* thermal ALD of Ni2Si on Ni-terminated δ-Ni2Si(100) (axes b < a < c) from Ni(CH2CHCH2)Cp, then SiH4, then H2, doses: 10 Pa for 2 s then 100 Pa for 10 s then 100 Pa for 10 s, with 5 s purges: a mean-field microkinetic model on r²SCAN+rVV10//rev-vdW-DF2 (worse than guessing on published processes) (remark: this model missed its lab check; growth from the precursor alone may be false; the precursor already loosens a ligand as it lands; the model has no sink for the precursor's carbon, so any that stays limits growth; saturation is unsure, as dense layers rebuild the surface; self-limited growth, off the film's composition) net Ni growth per cycle (400 °C) 2.8 atoms/nm², net Si growth per cycle (400 °C) 5.6 atoms/nm²
* thermal ALD of NiSi on Ni/Si-terminated NiSi(111) from Ni(Me-amd)2, then Si2H6, doses: 10 Pa for 2 s then 100 Pa for 10 s, with 5 s purges, Me-amd: N,N'-dimethylacetamidinate: a mean-field microkinetic model on rev-vdW-DF2 (worse than guessing on published processes) (remark: this model missed its lab check; growth from the precursor alone may be false; the precursor already loosens a ligand as it lands; the model has no sink for the precursor's carbon, so any that stays limits growth; saturation is unsure, as dense layers rebuild the surface; no growth of NiSi, with solid C favoured; that may be false, as this functional puts deposition too far uphill) net Ni growth per cycle (100 °C) 0.00 atoms/nm², net Si growth per cycle (100 °C) 0.00 atoms/nm²
* thermal ALD of NiSi2 on Si-terminated NiSi2(111) from NiCp2, then SiH4, then H2, doses: 10 Pa for 2 s then 100 Pa for 10 s then 100 Pa for 10 s, with 5 s purges: a mean-field microkinetic model on optB88-vdW//rev-vdW-DF2 (worse than guessing on published processes) (remark: this model missed its lab check; growth from the precursor alone may be false; the model has no sink for the precursor's carbon, so any that stays limits growth; no growth of NiSi2; that may be false, as this functional puts deposition too far uphill) net Ni growth per cycle (100 °C) 0.00 atoms/nm², net Si growth per cycle (100 °C) 0.00 atoms/nm²